Ga3AlAs2Bi2 (Cmm2) was studied in PET-OMAD-S (machine-learned potential), where its Voigt–Reuss–Hill shear modulus equals 24.69 GPa, its polycrystalline Young's modulus (Hill) equals 63.60 GPa, its Poisson's ratio (Hill) equals 0.288, its longitudinal sound speed in the polycrystalline material equals 3.662 km s⁻¹, its transverse sound velocity vt of the polycrystalline aggregate equals 1.998 km s⁻¹ and its Debye temperature (elastic) equals 221.2 K.